Calculated properties

LiMg₂AlS₄ in I4̄2m, No. 121, temperature: 300 | Boltzmann equation in PET-MAD, on a structure that the potential relaxed and DFT didn't | wave-like tunneling fraction of κL at 300 K from the Boltzmann transport equation with a machine learning potential 1.04 % | four-phonon scattering rate normalized to the total rate for heat-carrying phonons at 300 K (BTE with MLP force constants) 8.7 % | phonon mean-free-path at a normalised accumulated thermal conductivity of 0.5 at 300 K (Peierls–Boltzmann equation, ML interatomic potential) 102.5 nm | κ_lat (a axis, 300 K, MLIP-BTE) 18.11 W m⁻¹ K⁻¹ | lattice thermal conductivity along the b axis at 300 K from the Boltzmann transport equation with a machine-learning potential 18.11 W m⁻¹ K⁻¹ | phonon thermal conductivity along the c axis at 300 K from the BTE with an ML potential 21.47 W m⁻¹ K⁻¹
TlMgBO₃ in P2₁3, No. 198 | r²SCAN | E_form -2.27 eV atom⁻¹
BeSiS₃ in I4̄2d, No. 122 | r2SCAN+rVV10 | bulk modulus 63 GPa
InAl₂Sb₃ in P4̄m2, No. 115 | r2SCAN+rVV10 | bulk modulus 54 GPa
Sr2PaP3 in C2/m | r²SCAN | shear elastic modulus 40 GPa | elastic modulus (E) 100 GPa
alpha-B in R-3m | HSE | E_form 0.00 eV atom⁻¹ [observed: B (amorphous): formation enthalpy 4 kJ/mol, or 0.041 eV/atom (298.15 K)]
Rh2InP in Pmmn | r²SCAN | bulk modulus 158 GPa
GdCuO₂ in P6₃/mmc, No. 194, temperature: 300 | HSE (remark: without scattering by spins) | BTE-calculated κ_latt in the direction of easiest heat flow at 300 K (DFT-HSE06) 24.27 W m⁻¹ K⁻¹ | average lattice thermal conductivity without isotope scattering at 300 K from the Boltzmann transport equation using HSE06 20.42 W m⁻¹ K⁻¹ | aa component of the lattice thermal conductivity tensor at 300 K (phonon Boltzmann equation, DFT-HSE06) 17.85 W m⁻¹ K⁻¹ | lattice thermal conductivity along the b axis at 300 K from the Boltzmann transport equation with HSE06 17.85 W m⁻¹ K⁻¹ | BTE-predicted c-direction phonon thermal conductivity κph at 300 K in HSE06 24.27 W m⁻¹ K⁻¹
Ta₂Tl₂CS₂ in R3̄m, No. 166, wavelength: 633, thickness: 10 | r2SCAN, from the optical spectrum | plasma frequency ωp of the free electrons 5.78 eV
CaGaC3 in Pmmm, (001) surface | r²SCAN | surface energy per unit area 0.59 J m-2
hexagonal ZnIn2S4 in P-3m1 | r2SCAN+rVV10 | mass per unit volume 4.34 g/cm³ | E_hull (compound itself excluded from the hull) 83 meV/atom | cohesive energy 3.51 eV atom⁻¹ [observed: ZnIn2S4 ((III)a layered polytype, R3m): density 4.38 g/cm³]
BiCuTeSe in R3m, No. 160 | HSE | theoretical band gap 0.81 eV